Compound & System & Theory & Remark & Result \\
\hline
methylated amorphous SiO2 (a model of SiOCH), with 2.8 Si-CH3 and 1.4 OH per nm² & inhibitor layer of pivalic acid (bound by tBuCOOH + OH* → C5H9O2* + H2O), 1.45 nm² cell & HSE06-D3(BJ)//r²SCAN+rVV10 & r2SCAN+rVV10 missed its lab check on layers' densities and losses; another form might fill its gaps; one patch of a glass that a learned potential made; the slab may have a lower form; this layer may not form & areal density at saturation (limit: no sites left, or further molecules bound more than 0.6 eV less strongly than the first) 0.7 molecules per nm² \\
bare Cu(111) & inhibitor layer of iodoethane (bound by EtI → C2H5* + I*), 1.48 nm² cell & r²SCAN+rVV10 & this method missed its lab check on layers' densities and losses & areal density at saturation (limit: no sites left, or further molecules bound more than 0.5 eV less strongly than the first) 2.7 molecules per nm² \\